crystal; space group; case; functional; E_vac − E_VBM [eV]
monoclinic SnGeTe2; No. 8; (0 1 0) face, 6.5 Å slab; PBEsol; 4.5
rhombohedral SnSi3; No. 160; (11-20) face, 8.1 Å film with H-terminated surfaces; r2SCAN; 4.8